First-principles data

We ran LAK ΔSCF on r²SCAN geometries on an In atom (with a share of the trapped electrons; neighbours O at 2.07, 2.13 and 2.13 Å; H at 2.34 Å; nearest metal In at 2.97 Å; 1.66 Å from the defect) at an O vacancy holding one H (charge -1; as H on metal; the missing O was bonded to 3 In and 1 Zn; nearest metals In at 1.7 Å, In at 2.0 Å, In at 2.3 Å, In at 3.5 Å and In at 3.9 Å) in amorphous mixed oxide of indium, gallium and zinc in the atomic proportions 10:1:1 (remark: not checked against measurements; a learned potential made the glass; it may ionize in a larger cell; metals trap two of the electrons, and in HSE06 such forms are almost never as stable as charge +1; without the cell's charged background, about 0.2 eV higher per unit of positive charge) and found that its indium 3d core-level binding energy minus its mean value in the film without defects is -0.32 eV. When a Ga atom (bonded to 6 O at 1.87 to 2.28 Å; 3.1 Å from the defect's centre; at the interface) at an O vacancy (charge 0; 2.8 Å into the amorphous In3GaZn2O8 from the interface) in a stack of bilayer of a-Al₂O₃ on top of a-In₃GaZn₂O₈ is calculated with PBEsol ΔSCF on HSE06 geometries (remark: atoms' shifts narrowly missed their lab check; one small model of the interface; includes a wider rearrangement of the stack), the Ga 2p ΔBE, final-state part (with defect minus without, same atom) is 0.02 eV. We ran HSE06 on r²SCAN geometries on an H atom (neighbours Ga at 1.59 Å (which has 3 O), Zn at 2.02 Å (4 O); nearest O at 2.46 and 2.69 Å) at an O vacancy holding one H (charge 0; as H on metal; the missing O was bonded to 2 In, 1 Ga and 1 Zn; nearest metals Zn at 2.0 Å, Ga at 2.2 Å, In at 2.6 Å, In at 2.9 Å and Ga at 3.2 Å) in low-density a-InGaZnO₄ (ρ = 4.75 g/cm³) (remark: a learned potential made the glass; this form is never the stable one in HSE06) and found that its s contribution to the local spin moment in the PAW sphere is 0.002 electrons. We ran PBEsol on ZrO₂ in the polar orthorhombic Pca2_1 structure with Gd replacing 3.12% and Ga replacing 3.12% of the cations, charge-balanced by vacancies on 1.56% of the O sites (no applied stress, random alloy modelled by one Zr₃₀GdGaO₆₃ SQS, single-domain, axis convention: 1 the longest axis, 3 parallel to P on the fluorite-referenced branch) (remark: not checked against measurements) and found that its C11 is 330 GPa, its C22 is 372 GPa, its C33 is 367 GPa, its C23 is 129 GPa, its C13 is 109 GPa and its C12 is 142 GPa. When the complex formed by a C substitutional on Si and a Ge substitutional on Si in β-Si₃N₄ (charge 0, Cs symmetry, local vibrational mode: the 4th highest of 4, in a phonon gap) is calculated with r²SCAN (remark: its lab check passed, but had no case like this; may lie within the host's longitudinal optical band), the change in harmonic wavenumber when the defect's carbon-12 atom is replaced by carbon-13 is -8.6 cm-1. We ran r²SCAN with HSE06 band edges on interstitial Ru in InAl7N8 (Cm) (an ordered alloy) (remark: a lower state may be missing; less sure for a partly filled d or f shell; a charge may not be stable; the host's gap may be too narrow; not converged with the cell's size) and found that its transition level ε(-/2-) measured from the VBM is 4.46 eV and its transition level ε(-/2-) measured down from the CBM is 0.08 eV. We ran rev-vdW-DF2//r²SCAN+rVV10 on the reaction C3H8(g) → CH(CH3)2* + H* (dissociative adsorption; CH(CH3)2 goes to the Ga adatom and H to the N rest atom) at an adatom and the nearest rest atom (bare Ga and bare N) on GaN(0001̄)-(2×2)-Ga_ad, clean surface (periodic surface cell, 1.05 nm²) (remark: not checked against measurements) and found that its energy of adsorption before reaction, with negative values for bound states is -0.37 eV and its reaction energy with the separated reactants as the zero of energy, to the product is -2.37 eV. When the reaction Si-H* + AlMe3 → Si-AlMe2* + CH4 (ligand exchange on a hydrogen-ended surface) on Si(100)-(2×1) with H-Si-Si-H surface dimers (periodic surface cell, 1.18 nm²) is calculated with transition-state theory on RPBE//r²SCAN+rVV10 (remark: not checked against measurements), the log10 of the rate in s⁻¹ per unoccupied site for gas-phase reactant at 1 Torr crossing the barrier at 100 °C is -17.2, the log10 of the rate in s⁻¹ per unoccupied site for gas-phase reactant at 1 Torr crossing the barrier at 200 °C is -13.5, the log10 of the rate in s⁻¹ per unoccupied site for gas-phase reactant at 1 Torr crossing the barrier at 300 °C is -11.1 and the log10 of the rate in s⁻¹ per unoccupied site for gas-phase reactant at 1 Torr crossing the barrier at 400 °C is -9.4. When monoclinic (P21/c) HfO2 with Al on 6.25% of the cation sites and Ta on 6.25% of the cation sites (clamped to the polar phase's (001) plane at 0% biaxial strain, in its own lowest orientation, one quasi-random Hf28Al2Ta2O64 cell) is calculated with LDA (remark: not checked against measurements), the mean static relative permittivity at constant strain is 18.3, the clamped out-of-plane static dielectric constant with the long axis normal to the film and the 2-fold axis in-plane is 15.1, the one third of the trace of the optical dielectric tensor is 5.02, the smallest principal static relative permittivity, strain-clamped is 14.9, the median principal value of the static relative permittivity tensor, constant strain is 19.8 and the maximum principal value of the clamped static dielectric tensor (constant strain) is 20.1. We ran r²SCAN+rVV10 on the reaction O-[C4H12NSi]* + Hf(NO3)4 → O-Hf(NO3)3* + [C4H12NSi]NO3 at a full inhibitor layer of bis(dimethylamino)dimethylsilane (bound by SiMe2(NMe2)2 + H* → SiC4H12N* + C2H7N; 2.1 per nm²), less one molecule per cell, on a-SiO₂ (4.1 OH/nm²) (simulation cell cross-section 1.45 nm²) (remark: one patch of a glass that a learned potential made; the reference layer relaxed to a lower form; the slab has a lower form) and found that its shorter of the two Si-O distances involved in the reaction at the transition state is 2.06 Å, its larger reactive Si-O separation at the transition state is 2.12 Å, its reacting Hf-O distance at the transition state, shortest of 3 is 2.26 Å and its transition-state Hf···O separation, maximum of 3 reacting pairs is 2.35 Å. We ran RPBE ΔSCF on r²SCAN+rVV10 geometries on a C atom (in C11H13Hf; bonded to 3 H and Hf, and to 3 Ru of the surface) of reacted HfCp2Me2 (split into C11H13Hf (on Ru) and CH3 (on Ru)) on bare Ru(0001) (coverage 0.99 per nm²) (remark: not checked against measurements; other products may be lower) and found that its core-level C 1s binding-energy shift (relative to C bonded to 3 H and Hf in gaseous HfCp2Me2, after adding the adsorbate-free surface's work function) is 1.38 eV. We ran HSE06 ΔSCF on r²SCAN geometries on a vacancy of O in rutile GeO2 (P42/mnm) (charge +2, atom: Ge with 5 O at 1.77 to 1.87 Å, 2.1 Å from the defect) (remark: such values missed their lab check) and found that its Ge 2p BE shift vs. pristine crystal is 1.06 eV. We ran r²SCAN-D4//ωB97X-D3(BJ) on the gas-phase electron-impact dissociative ionization e + PH₂(OH) → PH₂⁺ + OH + 2e (remark: not checked against measurements) and found that its thermochemical onset at 0 K is 13.73 eV. When Pt dissolved in NiSi (Pnma, orthorhombic) (chemical-potential range limited by precipitation of the pure elements or by vacancies forming spontaneously, without other compounds as competing phases) is calculated with r²SCAN (remark: not checked against measurements), the equilibrium interstitial diffusion activation energy Q in the Ni-rich limit, measured from its lowest-energy site is 3.65 eV and the equilibrium interstitial diffusion activation energy Q in the Si-rich limit, measured from its lowest-energy site is 4.59 eV. When the gas-phase reaction PMe2(NCO) → PMe2 + NCO is calculated with a collision-limit estimate on PBE0-D3(BJ) (remark: not checked against measurements), the log10(k∞,max/s⁻¹) at 200 °C is -22.6, the log10(k∞,max/s⁻¹) at 300 °C is -15.5 and the log10(k∞,max/s⁻¹) at 400 °C is -10.4. When a Pt substitutional on Si in 4H-SiC (Si(h) site, total magnetization 0 μ_B (q = +2) and 1 μ_B (q = +1)) is calculated with HSE06 (remark: such barriers missed their lab check, and real ones can be far lower), the classical hole capture barrier at charge +1 from the configuration coordinate diagram is 0.08 eV and the Marcus barrier for hole capture in charge state +1 is 0.07 eV. When the gas-phase electron-impact dissociative ionization e + LaCl₃(AsH₃) → LaCl₃⁺ + AsH₃ + 2e is calculated with CCSD(T)//ωB97X-D3(BJ) (remark: not checked against measurements), the thermochemical onset at 0 K is 10.75 eV. When peracetic acid (PAA) oxidation of the Si–Si bond of the Si model cluster SiH₂(OH)–SiH(SiH₃)₂ in aqueous solution (microsolvated by 3 additional H2O, c(etchant) = 1 mol/L, oxidation in multiple steps) is calculated with LC-ωPBE-D3(BJ)/SMD//B3LYP-D4 (remark: this method missed its lab check), the ΔG‡ at 25 °C (maximum rise in G from the reactants or any prior minimum) is 99.8 kJ/mol and the log10 of the Eyring rate constant per bond (s⁻¹) at 25 °C and 1 M etchant is -4.7. We ran HSE06 on r²SCAN geometries on an O atom (neighbours Ga at 1.83 Å (which has 3 O), Ga at 2.01 Å (5 O), Ga at 2.01 Å (5 O); 2.84 Å from the defect) at an O vacancy (charge +1; the missing O was bonded to 1 Ga and 2 Zn; nearest metals Ga at 1.6 Å, Zn at 1.8 Å, Zn at 2.3 Å, Ga at 3.1 Å and Ga at 3.5 Å) in gallium zinc oxide (amorphous, 1 Ga per 1 Zn) (remark: not checked against measurements; a learned potential made the glass; this form is never the stable one in HSE06) and found that its A_iso(¹⁷O) is -23.0 MHz, its ¹⁷O hyperfine coupling A_xx (smallest-magnitude principal value) is -13.3 MHz, its intermediate-magnitude ¹⁷O A-tensor principal component is -13.6 MHz and its principal ¹⁷O HFCC (largest in magnitude) is -42.1 MHz. We ran r²SCAN on a Ga atom (neighbours O at 1.81, 1.84, 1.85 and 1.90 Å; nearest metal Ga at 2.81 Å; 4.28 Å from the defect) at interstitial H (charge 0; as H on metal; nearest metals Zn at 1.7 Å, Ga at 2.8 Å, Ga at 2.8 Å, Zn at 3.0 Å and Zn at 3.1 Å) in amorphous mixed oxide of indium, gallium and zinc in the atomic proportions 1:3:2 (remark: a learned potential made the glass; the structure isn't a minimum in HSE06; this form is never the stable one in HSE06) and found that its s contribution to the local spin moment in the PAW sphere is 0.002 electrons, its spin-up minus spin-down p occupancy of the atom's PAW sphere is 0.004 electrons and its d spin density integrated over the atom's PAW sphere is 0.001 electrons. When the •Si≡O3 defect near the SiO₂/Si(111) interface (4.8 Å into the amorphous SiO2 from interface 2, total charge 0, reaction: Si• + H2 → Si-H + H) is calculated with HISS (remark: one path at one site in one model; the same calculation in HSE06 missed its lab check), the formation energy of the initial state from the neutral dangling bond and gas-phase H₂ is 0.16 eV, the apparent activation energy relative to the separated neutral dangling bond and gas-phase H₂ is 0.54 eV, the final-state energy on the reaction path, measured from the unreacted neutral dangling bond and isolated H₂ is 0.23 eV and the reaction energy from isolated reactants to isolated products is 0.19 eV. When the reaction AlMe3 → AlMe2* + Me* (AlMe3 = trimethylaluminium) at a full inhibitor layer of acetic acid (bound by AcOH → C2H3O2* + ½ H2; 7.4 per nm²), less one molecule per cell, on bare (110) face of tungsten (10 Pa gas pressure, 1.48 nm² cell) is calculated with transition-state theory on rev-vdW-DF2//r²SCAN+rVV10 (remark: not checked against measurements; from a constrained structure, not a true saddle; the inhibitors move aside, over an unknown barrier; the product can fall back, so it assumes a further step that takes 1 s; the true top may be higher; with estimated vibrations), the log10(r_net / s⁻¹) per site at 150 °C, competing reactions neglected is -28.2, the log10(r_net / s⁻¹) per site at 250 °C, competing reactions neglected is -25.7 and the log10(r_net / s⁻¹) per site at 350 °C, competing reactions neglected is -24.0. When a C atom (bonded to H and 2 C, and to Ir of the surface; C-C 1.42 to 1.47 Å, C-surface Ir 2.30 Å; one of 2 alike) of intact adsorbed benzene on p(2×2)-O/Ir(111) (0.25 ML, fcc hollow) (0.98 nm⁻² coverage) is calculated with r²SCAN+rVV10 (remark: a bond of the surface opens), the C–H bond length is 1.09 Å and the perpendicular height above the outermost heavy atom of the adsorbate-free substrate is 0.9 Å. When gaseous AlMe3(NHMe2) is calculated with PBE0-D3(BJ), the interatomic distance between the central aluminum atom and the carbon atom of the ligand is 1.983 Å, the interatomic distance between the central aluminum atom and the nitrogen atom of the ligand is 2.073 Å, the intrinsic atomic orbital charge on the central Al is 1.06 e and the Q_Bader of the central Al is 2.35 e.